Computed values

TASK predicts that the zirconium nickel germanide ZrNiGe (space group P6₃mc, No. 186) has a calculated VBM–CBM gap of 0.00 eV.

HSE06 predicts that Sr substituting for La in LaAgIn5 (space group P4/mmm) (1 in 4) (remark: doubtful: it includes the strain energy of another functional's geometry) has a substitution energy E_sub of 0.96 eV.

PBEsol predicts that silver antimony sulfide(010) surface (space group P2/c, No. 13) (11.4 Å thick film) has a surface formation energy of 0.26 J m⁻².

LDA predicts that FePd₂Ni intermetallic (space group P2/m, No. 10) has a density of states within about 0.4 eV of the Fermi energy of 1.032 states/eV per atom, a DOS spin polarization near EF of -60.49 % and a largest atomic spin magnetic moment of 2.948 μ_B.

r2SCAN predicts that a neutral Tl interstitial in La5Tl3 (space group C2/c) (32-atom cell) has a density of states within about 0.4 eV of the Fermi energy of 0.908 states/eV per atom.

HSE06 gives the (100) surface of SrPd2Sb2 (space group P4/nmm) (13.9 Å film) a density of states within about 0.2 eV of the Fermi energy of 0.367 states/eV per atom.

PBEsol predicts that the hafnium vanadium germanide HfV₆Ge₆ (space group P6/mmm, No. 191) has a calculated energy gap between occupied and unoccupied states of 0.000 eV.

r2SCAN predicts that VCr₂Mn intermetallic (space group F4̄3m, No. 216) (remark: doubtful) has a density of states within about 0.4 eV of the Fermi energy of 0.292 states/eV per atom, a DOS spin polarization near EF of 30.51 % and a largest atomic spin magnetic moment of 2.873 μ_B.